With r2SCAN+U+rVV10, we obtain for CaMn2I6 (P-31m) an energy of formation of -1.17 eV/atom.
Calculations on Cs2TlGeCl5 (Cmc21) with r2SCAN+rVV10 yield an energy of formation of -1.64 eV/atom.
With DFT-r2SCAN, we obtain for ThOs$_{2}$B$_{2}$ (Fddd) an energy of formation of -0.57 eV/atom.
With DFT-r2SCAN, we obtain for BaMg$_{2}$CoGa (P4/mmm) an energy of formation of -0.09 eV/atom.